{"compound": "Hg6CdZn3S4Te6", "space_group": "Pm", "method": "PET-OMat-S+D3(BJ) (machine-learned potential)", "remark": "doubtful: the cell and its end members may not have kept one structure", "energy of mixing ΔE_mix (reference states: Cd2Hg3S2Te3 and Zn2Hg3S2Te3, both in space group R3m) [meV atom⁻¹]": 10.70}
{"compound": "RbK2Mn2F7", "space_group": "I4/mmm", "system": "Al substituting for Mn, 1 in 4", "method": "r²SCAN+rVV10", "remark": "not the ground state", "substitution energy E_sub [eV]": -0.2}
{"compound": "Cs4HF3", "space_group": "Pm-3m", "system": "neutral vacancy on the H sublattice, 32-atom cell", "method": "SCAN+rVV10", "net magnetic moment of the simulation cell (spin only) [μB]": 1, "largest local spin magnetic moment μ_spin [μB]": 0.024}
{"compound": "Nb3Ti3GeSi2", "system": "(10-10) slab, about 12 Å thick (on the ordered crystal's own axes), with Pb for the outermost Si", "method": "r2SCAN meta-GGA", "workfunction [eV]": 4.2}